{"formula": "Bi4As2TeSe3", "sg": "Cm", "xc": "DFT-PBEsol", "VRH shear modulus G [GPa]": 19.15, "Hill-averaged Young's modulus [GPa]": 48.76, "isotropic Poisson ratio (VRH)": 0.273, "polycrystalline longitudinal sound velocity [km/s]": 2.756, "aggregate shear-wave velocity VS [km/s]": 1.539, "Debye temperature ΘD from the average sound velocity [K]": 168.5}
{"formula": "hexagonal Pd₂La₂SiAs", "sg": "P6̄m2, hexagonal", "xc": "PET-OMAD-S (machine-learned potential)", "VRH shear modulus G [GPa]": 26.56, "Hill-averaged Young's modulus [GPa]": 72.66, "elastic stiffness constant C11 [GPa]": 153.4, "elastic stiffness constant C12 [GPa]": 96.73, "elastic stiffness constant C13 [GPa]": 72.74, "elastic stiffness constant C33 [GPa]": 89.80}
{"formula": "trigonal HgPbSSe", "sg": "P3m1, trigonal", "xc": "PET-OMAD-S (machine-learned potential)", "VRH shear modulus G [GPa]": 15.18, "Hill-averaged Young's modulus [GPa]": 41.01, "elastic stiffness constant C11 [GPa]": 69.57, "elastic stiffness constant C12 [GPa]": 32.25, "elastic stiffness constant C13 [GPa]": 33.89, "elastic stiffness constant C33 [GPa]": 73.17}
{"formula": "monoclinic In₄NiCuAg₆", "sg": "Cm, monoclinic", "xc": "SevenNet-0 (machine-learned potential)", "VRH shear modulus G [GPa]": 14.98, "Hill-averaged Young's modulus [GPa]": 42.32, "max. Γ phonon freq. (computed cell) [cm^-1]": 166.3, "ΔH_mix relative to Ag₃CuIn₂ (Amm2) and Ag₃NiIn₂ (Amm2) [meV per atom]": -3.163, "isotropic Poisson ratio (VRH)": 0.413, "polycrystalline longitudinal sound velocity [km/s]": 3.292}
{"formula": "tetragonal In₄PdNi", "sg": "P4/mmm, tetragonal", "xc": "PET-OMat-S (machine-learned potential)", "VRH shear modulus G [GPa]": 26.28, "Hill-averaged Young's modulus [GPa]": 70.40, "elastic stiffness constant C11 [GPa]": 107.9, "elastic stiffness constant C12 [GPa]": 55.40, "elastic stiffness constant C13 [GPa]": 56.25, "elastic stiffness constant C33 [GPa]": 106.8}
{"formula": "hexagonal BeLiAs", "sg": "P6₃/mmc, hexagonal", "xc": "PET-OMat-S (machine-learned potential)", "VRH shear modulus G [GPa]": 34.15, "Hill-averaged Young's modulus [GPa]": 83.43, "elastic stiffness constant C11 [GPa]": 184.0, "elastic stiffness constant C12 [GPa]": 45.66, "elastic stiffness constant C13 [GPa]": 17.53, "elastic stiffness constant C33 [GPa]": 41.01}
{"formula": "CuPdAu7", "sg": "P312", "xc": "EAM (force field)", "VRH shear modulus G [GPa]": 33.05, "Hill-averaged Young's modulus [GPa]": 93.03, "max. Γ phonon freq. (computed cell) [cm^-1]": 151.7, "ΔH_mix relative to Pd₂Au₇ (P3̄1m) and Cu₂Au₇ (P3̄1m) [meV per atom]": -0.792, "isotropic Poisson ratio (VRH)": 0.408, "polycrystalline longitudinal sound velocity [km/s]": 3.466}
{"formula": "monoclinic InAg₃Ba₂", "sg": "Cm, monoclinic", "xc": "PET-OMat-S (machine-learned potential)", "VRH shear modulus G [GPa]": 10.14, "Hill-averaged Young's modulus [GPa]": 27.25, "isotropic Poisson ratio (VRH)": 0.344, "polycrystalline longitudinal sound velocity [km/s]": 2.557, "aggregate shear-wave velocity VS [km/s]": 1.248, "Debye temperature ΘD from the average sound velocity [K]": 133.8}
{"formula": "Cd4SO3", "sg": "P-43m", "xc": "PET-OMat-S (machine-learned potential)", "VRH shear modulus G [GPa]": 16.84, "Hill-averaged Young's modulus [GPa]": 47.15, "max. Γ phonon freq. (computed cell) [cm^-1]": 397.6, "ΔH_mix relative to CdS (F4̄3m) and CdO (F4̄3m) [meV per atom]": 44.39, "isotropic Poisson ratio (VRH)": 0.400, "polycrystalline longitudinal sound velocity [km/s]": 4.181}
{"formula": "MgCdS2", "sg": "I-42d", "xc": "PET-OMAD-S (machine-learned potential)", "VRH shear modulus G [GPa]": 16.61, "Hill-averaged Young's modulus [GPa]": 45.48, "elastic stiffness constant C11 [GPa]": 69.99, "elastic stiffness constant C12 [GPa]": 51.64, "elastic stiffness constant C13 [GPa]": 51.90, "elastic stiffness constant C33 [GPa]": 71.36}
{"formula": "rhombohedral Y₂CaGeO₆", "sg": "R3̄, rhombohedral", "xc": "PET-OMat-S (machine-learned potential)", "VRH shear modulus G [GPa]": 64.97, "Hill-averaged Young's modulus [GPa]": 163.3, "elastic stiffness constant C11 [GPa]": 248.2, "elastic stiffness constant C12 [GPa]": 93.71, "elastic stiffness constant C13 [GPa]": 35.66, "elastic stiffness constant C33 [GPa]": 199.7}
{"formula": "cubic BiCdSrNa", "sg": "F4̄3m, cubic", "xc": "DFT-PBEsol", "VRH shear modulus G [GPa]": 15.24, "Hill-averaged Young's modulus [GPa]": 38.79, "elastic stiffness constant C11 [GPa]": 48.82, "elastic stiffness constant C12 [GPa]": 18.28, "elastic stiffness constant C44 [GPa]": 15.22, "isotropic Poisson ratio (VRH)": 0.273}